Simulation summary

HISS gives O vacancy with added Cl near the amorphous HfO2/amorphous SiO2 interface (a-HfO2 side of interface 1, d = 5.5 Å) (remark: one site in one model; a metastable level in HSE06; the glass itself may hold the carrier; the same calculation in HSE06 missed its lab check) a (+2/+1) charge transition level above the a-HfO2 VBM of 0.90 eV.